First-principles data

| Formula | Symmetry | System | Method | Remark | Result |
|---|---|---|---|---|---|
| entrance-channel complex of the gas-phase Pt(CH3)2(CO)2 + CH3 → Pt(CH2)(CH3)(CO)2 + CH4 abstraction | - | S = 1/2 | ωB97M-V//ωB97X-D3(BJ) | not checked against measurements | enthalpy at 298 K relative to the separated reactants -18.3 kJ/mol |
| a-In–Ga–Zn–O with cation ratio In:Ga:Zn = 1:3:6 | - | O atom (bonded to 1 Ga and 3 Zn; 3.44 Å from the defect) at an O vacancy (charge +2; the missing O was bonded to 2 Ga and 1 Zn; nearest metals Ga at 1.8 Å, Zn at 1.9 Å, Ga at 2.7 Å, In at 3.1 Å and Zn at 3.1 Å) | r2SCAN meta-GGA | such values missed their lab check; a learned potential made the glass | quadrupole coupling C_Q of ¹⁷O -2.53 MHz; field-gradient asymmetry η 0.70 |
| CH3CH2OH* dissociation to CH3CH2O* and H* on the Mo(110) surface with 2.3 preadsorbed EtCp ligands per nm² | - | lateral cell area: 1.75 nm² | rev-vdW-DF2 | - | O-H distance in the transition state (breaking bond) 1.23 Å; magnitude of the transition state's imaginary frequency (rigid slab) 1242 cm-1; net Bader charge on the adsorbate in the transition state -0.40 e; zero-point correction to the forward barrier -0.16 eV |
| MoP | P-6m2, no. 187 | Bi diffusing by the vacancy mechanism, substituting for Mo, as a complex with a vacant Mo site | r2SCAN meta-GGA | a structure wasn't relaxed in its final electronic state | Bader charge of Bi (in the lowest state) 0.85 e; magnetic moment of Bi (in the lowest state) 0 μB; relaxation volume (in the lowest state) 15.0 Å³; shortest Bi-P distance (in the lowest state) 2.65 Å; shortest Bi-Mo distance (in the lowest state) 3.21 Å |
| normal Si-Si bond close to the SiO2/Si0.5Ge0.5(001) interface, with the Si0.5Ge0.5 relaxed | - | 0.5 Å into the Si0.5Ge0.5 from interface 1, at a site bonded to 1 Ge + 1 O + 2 Si, Fermi level at the VBM of Si0.5Ge0.5 | HISS | one site in one model; not checked against measurements | formation energy from the neutral site as built (charge 0) 0.00 eV |
| (001) face of monoclinic HfO2, reconstructed while bare and then modified by replacing O with 2 Br at 0.9 per nm² | - | recoil ejection of Hf from the surface, kick along the outward normal to the Hf atom, which has 5 Hf-O and 1 Hf-Br bonds to the surface and lies 1.92 Å below the highest atom, 1.06 nm² cell at 0 K, one trajectory after a recoil of 14.96 eV, the departing fragment being the kicked atoms with any ligands that hung on them, less any that have broken away | r2SCAN molecular dynamics | may be off, as the trajectory didn't conserve energy well | magnetic moment within the departing fragment's atomic spheres (at 14.42 fs) 0.00 μB; magnetic moment within the departing fragment's atomic spheres (at 26.81 fs) 0.00 μB; magnetic moment within the departing fragment's atomic spheres (at 43.08 fs) 0.00 μB; magnetic moment within the departing fragment's atomic spheres (at 60.53 fs) 0.00 μB; magnetic moment within the departing fragment's atomic spheres (at 78.53 fs) 0.00 μB; magnetic moment within the departing fragment's atomic spheres (at 101.16 fs) 0.00 μB |
| a-In–Ga–Zn–O with cation ratio In:Ga:Zn = 3:2:1 | - | O atom (bonded to 2 In and 1 Ga; 3.97 Å from the defect) at an O vacancy (charge +2; the missing O was bonded to 1 In, 1 Ga and 1 Zn; nearest metals In at 2.2 Å, Ga at 2.5 Å, Zn at 2.7 Å, Zn at 2.7 Å and In at 3.5 Å) | LAK on r2SCAN geometries | such values missed their lab check; a learned potential made the glass | quadrupole coupling C_Q of ¹⁷O 3.54 MHz |
| a-GaZnO (Ga:Zn = 1:5) | - | H atom (of a hydroxyl; nearest O at 0.991 and 1.77 Å; its O has Zn at 1.92 Å (which has 4 O), Zn at 1.95 Å (4 O)) at interstitial H (charge +1; as a hydroxyl; nearest metals Zn at 2.5 Å, Zn at 2.5 Å, Zn at 2.6 Å, Zn at 2.8 Å and Zn at 2.9 Å) | r2SCAN meta-GGA | such values missed their lab check, which had only other elements; a learned potential made the glass; includes a lasting rearrangement of the glass | quadrupole coupling C_Q of ²H 0.216 MHz; field-gradient asymmetry η 0.06 |
| monoclinic (P21/c) Hf0.5Zr0.5O2 with Se on 1.56% of the anion sites | - | stress-free, one quasi-random Hf16Zr16O63Se cell | GGA-PBEsol | - | mean static permittivity (at fixed strain) 20.4; lowest principal static permittivity (at fixed strain) 16.6; middle principal static permittivity (at fixed strain) 21.2; highest principal static permittivity (at fixed strain) 23.5 |
| hydroxylated α-Al2O3 (0001) with terminal and bridging OH densities of 5.1 and 5.1 nm⁻² respectively | - | reaction O-H* + ZrCp(NMe2)3 → O-Zr(C5H5)(NMe2)2* + HNMe2 (first ligand exchange), lateral cell area of 1.37 nm² | r2SCAN+rVV10 | other bonds change too | length of the new Zr-O bond in the product 1.93 Å |
| gas-phase ligand exchange AlH(CH3CH(CH3)O)(CH3) + SiH4 → AlH2(CH3CH(CH3)O) + SiH3CH3 | - | - | r2SCAN-D4//ωB97X-D3(BJ) | not checked against measurements | activation enthalpy at 298 K (from separated reactants, singlet path) 92.9 kJ/mol |
| α-cristobalite SiO2(101) with 4.9 single silanols per nm² | - | etch step (*O)SiCl3 + HF(g) → *OH + SiCl3F(g) (HF breaking the last Si-O back bond; once the site has reacted with 2 HCl), 1.63 nm² cell | transition-state theory on r2SCAN+rVV10 | this method missed its lab check on barriers | log10 of the rate of crossing the barrier in s⁻¹ (from the gas at 1 Torr, per free site, 250 °C) -6.2; log10 of the rate of crossing the barrier in s⁻¹ (from the gas at 1 Torr, per free site, 600 °C) -2.8; log10 of the rate constant of crossing the barrier in s⁻¹ (from the adsorbed state, 25 °C) -13.0; log10 of the rate constant of crossing the barrier in s⁻¹ (from the adsorbed state, 250 °C) -1.9; log10 of the rate constant of crossing the barrier in s⁻¹ (from the adsorbed state, 600 °C) 4.0 |
| [TiCl3(OH)2(H2O)]2- in aqueous media | - | distorted octahedral, S = 1/2 | ωB97M-V/SMD//B3LYP-D4 with no outer waters | - | lowest Wiberg bond order from Ti to Cl 0.28; highest Wiberg bond order from Ti to Cl 0.54; lowest Wiberg bond order from Ti to hydroxide 0.74; highest Wiberg bond order from Ti to hydroxide 0.75; Wiberg bond order from Ti to water 0.16 |
| (001)-oriented Si with an otherwise H-saturated 2×1 surface reconstruction | - | reaction GeH3SiH3(g) → GeH2SiH3* + H* (dissociative adsorption) at the two atoms of one dimer (bare Si and bare Si), lateral cell size 2.36 nm² | r2SCAN+rVV10 | - | length of the new Ge-Si bond in the product 2.39 Å; length of the new H-Si bond in the product 1.49 Å |
| ScAl | Pm-3m, no. 221 | Y diffusing by the vacancy mechanism, Sc-site species + V_Sc pair, chemical-potential range cut off by elemental precipitation or spontaneous vacancies, stability against other compounds not imposed | PBEsol on r2SCAN geometries | the same calculation in r2SCAN missed its lab check; the whole cell distorts, so it may depend on the cell's size; an upper bound; diffusion in real samples may be far faster | activation energy of diffusion with equilibrium vacancies (Sc-rich) 2.87 eV; activation energy of diffusion with equilibrium vacancies (Al-rich) 1.94 eV |
| diffusion of the interstitial N along the coincidence interface of RuAl(110) with N-terminated TiN(111) | - | domain-matched at 13:21 surface unit cells, 11.3° twist, TiN carrying strains of 1.7% and -1.2% | r2SCAN meta-GGA | this method missed its lab check; an idealized interface | segregation energy from the same defect in bulk RuAl (negative if bound) -0.19 eV |
| surface reaction Ta(CH3)2(NH)Cl2(ads) + H(ads) → Ta(CH3)(NH)Cl2(ads) + CH4(ads) on N-terminated ε-TaN(10-11) | - | - | harmonic transition-state theory on optB88-vdW//rev-vdW-DF2 | the same calculation in rev-vdW-DF2 missed its lab check on barriers; a lower path, on which other bonds change too, may exist; the barrier may be far too high, as the path may not begin at the reactant's lowest pose | log10 of the forward rate constant in s⁻¹ (200 °C, per site at unit coverages) -9.4; log10 of the forward rate constant in s⁻¹ (300 °C, per site at unit coverages) -5.4; log10 of the forward rate constant in s⁻¹ (400 °C, per site at unit coverages) -2.6 |
| first-order saddle point on the gas-phase protolysis pathway from RhF6 + H2O2 to Rh(OOH)F5 + HF | - | quartet (S = 3/2) route | ωB97X-D3(BJ) | - | magnitude of the imaginary frequency 78 cm-1; total Hirshfeld charge on the first reactant's atoms -0.32 e; net spin population on the first reactant's atoms 2.00 |
| clean CoO(100) surface | - | reaction Co* + CF3COOH(g) → Co(CF3COO)* + H* (on O) at a top Co atom (originally bonded to 5 O), A = 1.42 nm² per surface cell | RPBE//r2SCAN+rVV10 | not checked against measurements | reaction energy of the ligand's uptake -0.27 eV |
| Na-doped ZnSe (F-43m, 6.9×10²⁰ cm⁻³, 3.12% of Zn sites substituted) | - | periodic dopants in the neutral charge state, lattice vectors of the r2SCAN-relaxed undoped host, spin-orbit effects omitted | HSE06 on r2SCAN geometries | not checked against measurements | band velocity relative to the undoped band's (corrected for the array's band folding, at the Fermi surface) 0.91; spectral weight kept by the unfolded band (at the Fermi surface) 84 %; share of the band on Na (at the Fermi surface) 0.3 %; share of the band on the replaced atom before doping (at the Fermi surface) 0.6 % |
| H interstitial adjacent to the In-terminated InAs(001)/HfO2 interface | - | 1.8 Å into the InAs from interface 1, the upper cation-terminated (001) face of InAs against HfO2, bonded to 1 O at charge +1, bonded to 1 In at charge -1 | TASK | one site in one model; its depth differs with its charge; the same calculation in HSE06 missed its lab check | effective correlation energy U (charge 0) -2.10 eV |
| oxygen interstitial (O_i) in the vicinity of the SiO2–4H-SiC(11-20) interface | - | 0.0 Å from interface 1 in a-SiO2, bonded to 3 Si for q = +2 and to 2 Si for q = -2 | HSE06 hybrid DFT | one site in one model; the defect moves or rebonds away from this site; this method missed its lab check; includes rebonding | mass-weighted displacement ΔQ between the charge states (0/-2) 15.5 amu^½ Å |
| Ge-doped AlAs (F-43m, 6.8×10²⁰ cm⁻³, 3.12% of As sites substituted) | - | periodic dopants in the neutral charge state, lattice vectors of the r2SCAN-relaxed undoped host, spin-orbit effects omitted | HSE06 on r2SCAN geometries | not checked against measurements; unreliable, as the coarse k-mesh may polarize the carriers falsely | magnetic moment per dopant 1 μB; magnetic moment on Ge 0.14 μB; magnetic moment on Ge's neighbors 0.05 μB |
| AlN with dual cation substitution by Mg (16.7%) and Zr (16.7%) in the layered-hexagonal (h-BN-type) phase, layers held planar | - | on a wurtzite-phase (0001) template at +3% epitaxial strain, single quasirandom Al32Mg8Zr8N48 supercell | r2SCAN+rVV10 | not checked against measurements | lattice constant a 3.340 Å; lattice constant c 4.398 Å |
| sinoite (Si2N2O) | - | vacancy–Al defect pair (V_N–Al_Si), q = 0, point group C1 | RPBE at r2SCAN's lattice | - | bond length Al-O (at the defect) 1.692 Å |
| gaseous In(acac)3 | - | name: tris(acetylacetonato)indium | G0W0@ωB97X-D3(BJ)//ωB97X-D3(BJ) | not checked against measurements | binding energy of occupied level 20 (counted from the highest, with levels of like energy grouped) 19.0 eV; binding energy of occupied level 21 (counted from the highest, with levels of like energy grouped) 22.4 eV; binding energy of occupied level 22 (counted from the highest, with levels of like energy grouped) 23.3 eV; binding energy of occupied level 23 (counted from the highest, with levels of like energy grouped) 23.5 eV; binding energy of occupied level 24 (counted from the highest, with levels of like energy grouped) 23.7 eV; binding energy of occupied level 25 (counted from the highest, with levels of like energy grouped) 24.1 eV |
| Ru2Al3 | I4/mmm, no. 139 | substitutional Nb on the Al site (Nb_Al), most stable of the symmetry-inequivalent sites | r2SCAN meta-GGA | - | Bader charge of Nb 1.34 e; magnetic moment of Nb 0 μB; relaxation volume 5.3 Å³; shortest Nb-Ru distance 2.67 Å; shortest Nb-Al distance 2.85 Å |
| CH3C* → CH2C* + H*, Al/Cu-terminated η2-CuAl(001), axes b < c < a | - | - | rev-vdW-DF2 | not checked against measurements | reaction energy (each species adsorbed separately) 0.47 eV |
| wurtzite GaN | P63mc, no. 186 | Zn–Sn defect pair (Zn_Ga–Sn_Ga), charge 0, atom: Sn with 4 N at 2.02 to 2.05 Å, part of the defect | r2SCAN ΔSCF | such values missed their lab check, which had only other elements | core-level Sn 3d binding-energy shift (relative to Sn on Ga's site at charge +1) -0.49 eV; initial-state part of the Sn 3d shift (relative to Sn on Ga's site at charge +1) -0.49 eV; final-state (screening) part of the Sn 3d shift (relative to Sn on Ga's site at charge +1) 0.00 eV |
| the reaction CH3CH2OH* → CH3CHOH* + H* on Rh(111) precovered with 2.5 Me-amd per nm² | - | 1.57 nm² cell, Me-amd: N,N'-dimethylacetamidinate | r2SCAN+rVV10//rev-vdW-DF2 | the same calculation in rev-vdW-DF2 missed its lab check on clean surfaces' barriers; the slab's lower magnetic state isn't used | activation barrier from the adsorbed reactant 0.75 eV; reverse activation barrier from the separately adsorbed products 0.95 eV |
| ordered AlSb0.125As0.875 | F-43m, no. 216 | interstitial Ar (Ar_i), atomically ordered alloy | HSE06 hybrid DFT | a lower state may be missing; this method missed its lab check | only stable charge 0.00 e |
| amorphous In-Ga-Zn oxide (In:Ga:Zn = 4:2:3) | - | O atom (bonded to 3 In; 2.90 Å from the defect) at an O vacancy with one H 2.8 Å away (charge -1; as H on metal; the missing O was bonded to 3 In; the metals nearest to the vacant site are In at 1.9 Å, In at 2.0 Å, In at 2.5 Å, In at 3.1 Å and In at 3.2 Å) | r2SCAN meta-GGA | such values missed their lab check; a learned potential made the glass; metals trap two of the electrons, and in HSE06 such forms are almost never as stable as charge +1 | quadrupole coupling C_Q of ¹⁷O 5.21 MHz; field-gradient asymmetry η 0.23 |